First-principles data

1. the reaction NbF5* → NbF4* + F* on Si-terminated NbSi2(10-12): rev-vdW-DF2 (remark: this method missed its lab check) activation energy (Ea) relative to the adsorbed reactant state 0.01 eV, saddle-point energy with respect to the gaseous reactant -0.70 eV